At the r²SCAN level, a Ga atom (bonded to 4 O; 3.54 Å from the defect) at an O vacancy holding one H (charge +1; as H on metal; the missing O was bonded to 3 Ga; nearest metals Ga at 1.6 Å, Ga at 2.8 Å, Ga at 2.9 Å, In at 3.1 Å and Ga at 3.5 Å) in amorphous In-Ga mixed oxide with a molar In-to-Ga ratio of 1:2 (remark: not checked against measurements; a learned potential made the glass; without the cell's charged background, about 0.2 eV higher per unit of positive charge; with the core hole its sign may differ) shows an initial-state ΔBE(Ga 1s) vs. the Ga mean in the defect-free film of 0.17 eV and a defect-induced initial-state shift in the Ga 1s binding energy of the same atom of 0.02 eV.